V2Fe3NiO8 (No. 12) by r2SCAN -> largest local moment 3.76 μB, magnetic polarization J 0.64 T, absolute value of the spin polarization at EF 100 %, min(E_non-FM) − EFM -208 meV per magnetic atom
FeLaGe3 (No. 107) by r2SCAN -> largest local moment 1.69 μB, magnetic polarization J 0.14 T, absolute value of the spin polarization at EF 7 %, min(E_non-FM) − EFM 49 meV per magnetic atom
MnKO2 (No. 8) by r2SCAN+U+rVV10 -> largest local moment 3.33 μB, magnetic polarization J 0.00 T, min(E_non-FM) − EFM -43 meV per magnetic atom
ZrCoF7 (No. 63) by r2SCAN -> largest local moment 2.96 μB, magnetic polarization J 0.00 T, min(E_non-FM) − EFM -3 meV per magnetic atom